Crystal & Symmetry & Theory & E_f [eV per atom] & measured \\
\hline
rhombohedral Zr₄Ti₃Cu₆ & R3̄m, no. 166 & r2SCAN & -0.12 & - \\
tetragonal KIr₂As₂ & I4/mmm, no. 139 & r2SCAN+rVV10 & -0.51 & - \\
rhombohedral Ca₂Ag₉Al₈ & R3̄m, no. 166 & r2SCAN & -0.19 & - \\
trigonal BiTaS₂ & P3̄m1, no. 164 & r2SCAN+rVV10 & -0.87 & - \\
Li8Sr2Ga9 & R3 & r2SCAN & -0.37 & - \\
monoclinic CaGdAlO₄ & C2/m, no. 12 & PBE & -3.16 & - \\
KNi2In9 & P6/mmm & r2SCAN & -0.20 & - \\
Ra2AuSb & Fm-3m & r2SCAN & -1.00 & - \\
tetragonal SrAg₄In₄ & P4/nbm, no. 125 & r2SCAN & -0.21 & - \\
monoclinic Na₂Mn₂Si₂O₇ & C2, no. 5 & PBEsol & -2.14 & - \\
cubic MnH₂ & Fm3̄m, no. 225 & r2SCANh & 0.01 & - \\
monoclinic CrVO₃(OH) & Pm, no. 6 & r2SCAN+U & -2.13 & - \\
ScTa2C2 & R-3m & r2SCAN & -0.75 & - \\
tetragonal LiBiO₂ & P4̄2m, no. 111 & r2SCAN & -1.57 & - \\
rutile VO2 & P42/mnm & r2SCAN+U+rVV10 & -2.46 & formation enthalpy -713 kJ/mol (tetragonal) \\
TaIrSi & P-62m & r2SCAN & -0.77 & - \\
orthorhombic Cs₄CuCl₅ & Amm2, no. 38 & r2SCAN+rVV10 & -1.98 & - \\
hexagonal LuAuBe & P6₃/mmc, no. 194 & r2SCAN & -0.56 & - \\
monoclinic RbBeSb & C2/m, no. 12 & r2SCAN+rVV10 & -0.35 & - \\
La2MnFe3Si4 & C222 & r2SCAN & -0.51 & - \\
monoclinic Sc₂InCl₅F₂ & C2/m, no. 12 & r2SCAN+rVV10 & -2.66 & - \\
trigonal Cr₂CH₂ & P3̄m1, no. 164 & r2SCAN+rVV10 & -0.05 & - \\
orthorhombic Li₅AgS₃ & Imm2, no. 44 & r2SCANh & -1.29 & - \\
orthorhombic Na₇Mn₂Cl₈F₃ & Cmcm, no. 63 & r2SCAN+U & -2.22 & - \\
Rb4PbBr6 & R-3c & r2SCAN+rVV10 & -1.75 & - \\
half-Heusler TiNiSb & - & r2SCAN+rVV10 & -0.56 & - \\
hexagonal RbNaTe₂ & P6₃/mmc, no. 194 & r2SCAN+rVV10 & -0.88 & - \\
orthorhombic RbLiBeCl₄ & I222, no. 23 & PBE & -1.78 & - \\
orthorhombic UNpWB₆ & Pbam, no. 55 & r2SCAN & -0.57 & - \\
monoclinic RbSCN & Cm, no. 8 & r2SCAN & -0.50 & RbSCN (Pbcm): formation enthalpy -54 kcal/mol (thiocyanate) \\
orthorhombic ScNiAl & Cmcm, no. 63 & PBE & -0.61 & - \\
CsGeSi4B & Ama2 & r2SCAN & 0.07 & - \\